{"formula": "Y4TeSe5", "sg": "C2/m", "xc": "r2SCAN+rVV10", "remark": "without LO-TO splitting", "highest optical phonon frequency at Γ [cm-1]": 224}